Formula	Symmetry	Method	Result
B2 CeTe	-	DFT-HSE06	theoretical band gap 0.00 eV
Br9Cs3Cu2Np	C2/m	r²SCAN+rVV10	formation energy -1.50 eV per atom